First-principles data

PET-OMat-S (machine-learned potential) run on Fe3IrSi4 in R3 finished: volume = 12 Å³ per atom
PET-OMat-S (machine-learned potential) run on Hf2VSi2 in P4/mbm finished: elastic constant C44 = 131.1 GPa, Poisson's ratio (Hill average) = 0.213, longitudinal speed of sound in a polycrystal = 5.557 km/s, transverse speed of sound in a polycrystal = 3.355 km/s, elastic Debye temperature = 432.7 K